Computed values

| compound | symmetry | case | theory | remark | ΔE_sub [eV] |
|---|---|---|---|---|---|
| Ca2PdNi3As4 | P-4m2 | Au substituting for Pd (AuPd), on 1 of 4 sublattice sites | DFT-PBEsol | - | 0.78 |
| Ca2ZnTeO6 | R3 | Sb substituting for Ca (site 1 of 2), 1 in 6 | DFT-r2SCAN | doubtful: it includes the strain energy of another functional's geometry | 6.56 |
| RhAu7 | Fm-3m | Ga substituting for Au (GaAu) (next to 12 Au), on 1 of 28 sublattice sites | DFT-HSE06 | - | -0.59 |
| HNiOCl | Cm | Au substituting for Ni (AuNi), on 1 of 9 sublattice sites | BEEF-vdW | doubtful: it includes the strain energy of another functional's geometry | 2.59 |
| La9Al3O2 | P-3m1 | N substituting for O (NO), on 1 of 4 sublattice sites | DFT-PBEsol | - | 2.65 |
| In6AlSb7 | Cm | Sn substituting for In (SnIn) (site 4 of 6), on 1 of 18 sublattice sites | DFT-r2SCAN | doubtful | 1.05 |
| Cu2ZnSnS4 | I-42m | Bi substituting for S, 1 in 16 | DFT-HSE06 | doubtful: it includes the strain energy of another functional's geometry | 2.51 |
| InGa4P4As | Cm | Si substituting for Ga (SiGa) (site 3 of 4), on 1 of 12 sublattice sites | DFT-PBEsol | - | 1.33 |
| Hf3ZnO | Cmcm | Ni substituting for Zn (NiZn), on 1 of 6 sublattice sites | r²SCAN+rVV10 | - | -0.40 |
| γ-TiCu | P4/nmm | Ta substituting for Ti (TaTi), on 1 of 16 sublattice sites | PET-OMat-S (machine-learned potential) | - | 0.38 |
| stannite Cu2HgSnSe4 | I-42m | Cr substituting for Cu, 1 in 8 | DFT-HSE06 | doubtful: it includes the strain energy of another functional's geometry | 0.22 |
| Ti2VMo5 | I4/mmm | Ta substituting for V, 1 in 4 | DFT-PBEsol | - | -0.17 |
| SrRhCoSi2 | I-4m2 | Ge substituting for Si (GeSi), on 1 of 10 sublattice sites | DFT-HSE06 | - | 0.29 |
| LaCu2GeSi | I4mm | In substituting for Si (InSi), on 1 of 5 sublattice sites | optPBE-vdW | doubtful: it includes the strain energy of another functional's geometry | 0.76 |
| TaNb5C3 | R3 | Mo substituting for Ta, 1 in 4 | DFT-HSE06 | - | 1.02 |
| CrS2 | R3m | Cl substituting for S (site 1 of 2), 1 in 32 | r²SCAN+D3(BJ) | doubtful | -1.25 |